| formula | space group | theory | remark | Mn6GeGa–Fe6GeGa mixing energy (Amm2 endmembers as reference) [meV per atom] |
|---|---|---|---|---|
| orthorhombic Fe5 Ga1 Ge1 Mn1 | Amm2 | SevenNet-0 (machine-learned potential) | doubtful | 9.974 |